cubic germanium(II) telluride; GGA-PBEsol; DOS within ~0.4 eV of E$_F$: 0.129 states/eV per atom
WHfO$_4$ (Cmmm); WC; DOS within ~0.4 eV of E$_F$: 0.637 states/eV per atom
ZnPd$_3$ (P6$_3$/mmc), neutral H interstitial defect (H$_\text{i}$), 24 atoms/cell; GGA-PBE (remark: doubtful); DOS within ~0.4 eV of E$_F$: 0.804 states/eV per atom
S-phase Al$_2$CuMg, Cd dopant on an Al site (Cd$_\text{Al}$), 1 of 16 replaced; r²SCAN; DOS within ~0.4 eV of E$_F$: 0.263 states/eV per atom